BLYP predicts that ordered Sn₀.₂₅Si₀.₇₅(100) surface [#31] (4.0 Å thick hydrogen-passivated film) has an ionization potential of 4.84 eV.

rSCAN gives the (11-20) surface of ScAlN2 [R3m] (9.8 Å film) an ionization potential of 4.40 eV.

RPBE gives the (001) surface of CdO [Fm-3m] (4.7 Å film) an ionization potential of 4.79 eV.

DFT-PBE gives the (11-20) surface of InGaAlP3 [P3m1] (6.0 Å film) an ionization potential of 5.48 eV.

DFT-r2SCAN gives zinc-blende CdS(110) surface (film thickness 6.2 Å) an ionization potential of 6.11 eV. Experiment gives CdS (phase not stated) an ionisation energy of 6.7 eV (single crystal, (110) face, 1x1 surface).

DFT-PBE predicts that the (11-20) surface of Pb4SnSe5 [R-3m] (6.6 Å film) has an ionization potential of 4.04 eV.

PBE+D3(BJ) gives a two-dimensional crystal of Mo₃SSe₃Te₂ [#8] (1-layer) (remark: doubtful) an ionization potential of 5.19 eV.

DFT-r2SCAN predicts that a two-dimensional crystal of Mo₃Se₂STe₃ (remark: doubtful) has an ionization potential of 4.84 eV.

DFT-PBEsol gives a thin film exposing the (010) face of HfSnO₄ (~7 Å thick ({100} of the parent tetragonal lattice)) an ionization potential of 7.74 eV.

vdW-DF2 predicts that a sheet of alpha-MoO3 [Pnma] (1 layer) has an ionization potential of 8.60 eV. Measurements on MoO3 (Pnma) find an ionisation energy of 9.5 eV.

DFT-PBEsol gives ordered Mg₀.₅Zn₀.₅O(010) surface [#8] (film thickness 8.2 Å) an ionization potential of 5.72 eV.

DFT-PBE predicts that the point defect As_P (site 2 of 3) in a sheet of SiP (substitution level 1/18) (remark: doubtful) has an ionization potential of 5.83 eV.

DFT-r2SCAN gives the (001) surface of NiNbO4 [P2/c] (9.9 Å film) an ionization potential of 7.57 eV.

r2SCAN+D3(BJ) predicts that a two-dimensional crystal of CdTeMoO₆ [#113] (2L) has an ionization potential of 8.30 eV.

DFT (LDA) gives a two-dimensional crystal of SnSb₂Te₄ [#166] (1-layer) an ionization potential of 5.00 eV.

PBE+D3 gives the (0001) surface of corundum-type In2O3 [R-3c] (7.4 Å film) an ionization potential of 6.59 eV. Measurements on In2O3 (Ia-3) find an ionisation energy of 8.15 eV.

optB88-vdW predicts that zinc-blende SiC(110) surface (12.3 Å thick hydrogen-passivated film) has an ionization potential of 5.31 eV.

DFT-PBE predicts that the (11-20) surface of ScYAlN3 [P3m1] (4.7 Å film) has an ionization potential of 3.37 eV.

DFT-PBEsol gives NaBeAs(112̄0) surface [#194] (film thickness 3.8 Å) an ionization potential of 4.29 eV.

DFT-HSE06 predicts that wurtzite GaSb(101̄0) surface [#186] (film thickness 3.7 Å) has an ionization potential of 5.38 eV. As measured, GaSb (F-43m) has an ionisation energy of 4.76 eV.

HSEsol predicts that a thin film exposing the (100) face of NaZnSb (≈9 Å thick, Zn → Mg substitution at the outermost Zn sites) has an ionization potential of 3.86 eV.

DFT (LDA) gives ordered Sc₀.₅Ga₀.₅N(101̄0) surface [#166] (film thickness 5.4 Å) an ionization potential of 3.88 eV.

PBE+D4 predicts that corundum-type Ga₂O₃(0001) surface (film thickness 11.2 Å) has an ionization potential of 6.87 eV.

HSE06@PBE gives Li₃AuS₂(010) surface [#72] (film thickness 16.9 Å) an ionization potential of 4.53 eV.